Computed values

| Formula | Space group | System | Theory | Result |
|---|---|---|---|---|
| GaPtMn | #194 | -0.8% biaxial strain parallel to (0001) | DFT-LDA | density of states N(E) averaged over approximately E_F ± 0.2 eV 0.531 states/eV per atom; spin polarization P close to the Fermi level -33.96 %; largest atomic spin magnetic moment 2.952 Bohr magnetons; strain energy per atom 2.457 meV per atom; ⟨σ_∥⟩ (tension positive) -3.428 GPa |
| antifluorite Li2Te | Fm-3m | at 1 GPa | DFT (PBEsol) | hole effective mass m_h* harmonically averaged over directions 0.439 mₑ |